AlZn3 (space group P4/mmm), (110) slab, 11.8 Å film | mBEEF (remark: doubtful) | E_vac − E_F 4.60 eV
MnRh5Se8 (space group I-4m2) | DFT (r2SCAN) (remark: doubtful) | electronic DOS in a window of about ±0.4 eV centered on the Fermi energy 0.352 states/eV per atom | spin polarisation in the vicinity of the Fermi level 16.18 % | maximum site-projected spin moment 4.096 μB
Rh3Ru5 (space group P2/m) | DFT (r2SCAN) | electronic DOS in a window of about ±0.4 eV centered on the Fermi energy 1.023 states/eV per atom
La4Sn3Y (space group I4/mcm), (101) slab, 11.1 Å film | hybrid DFT (HSE06) | calculated E_gap 0.00 eV